Compound & Case & Method & Remark & Isotropic 29Si hyperfine parameter at the most spin-polarized atom in charge state +1 [MHz] \\
\hline
S_C near the interface of SiO$_2$ with the polar (0001) and (000-1) faces of 4H-SiC & 1.2 Å into the 4H-SiC from interface 1, the Si face, (0001), of 4H-SiC against SiO2, at a site bonded to 4 Si & HSE06 & one site in one model; this method missed its lab check & -306.3 \\